First-principles data

| crystal | system | theory | remark | result |
|---|---|---|---|---|
| a free-standing (100) film of 5 cation layers cut from non-polar orthorhombic (Pbcn) Hf0.5Zr0.5O2 | indexed on a 4.9 × 5.7 × 5.2 Å cell, Hf and Zr in alternate planes, bare | r2SCAN+rVV10 | not checked against measurements | ⟨dM–O⟩ for surface μ_2-O 1.97 angstrom; average q_Bader of surface O bound to 2 cations -1.23 e; ⟨dM–O⟩ for surface μ_3-O 2.08 angstrom; average q_Bader of surface O bound to 3 cations -1.32 e |
| polar o-phase (Pca21) HfO2 (100) film with 6 layers of metal ions and vacuum on both sides | polar axis along c, clean surfaces | r2SCAN+rVV10 | not checked against measurements | ⟨dM–O⟩ for surface μ_2-O 2.01 angstrom; average q_Bader of surface O bound to 2 cations -1.27 e; ⟨dM–O⟩ for surface μ_3-O 2.07 angstrom; average q_Bader of surface O bound to 3 cations -1.30 e; ⟨dM–O⟩ for surface μ_4-O 2.22 angstrom; average q_Bader of surface O bound to 4 cations -1.34 e |